First-principles data

At the r²SCAN+rVV10 level, monoclinic MnPdTe₃ [Pm, monoclinic] shows a N_3d(EF) of Mn in states/(eV·Mn atom) of 0.25, a N_4d(EF) of Pd in states/(eV·Pd atom) of 0.22, a N_5s(EF) of Te in states/(eV·Te atom) of 0.018 and a N_5p(EF) of Te in states/(eV·Te atom) of 0.47.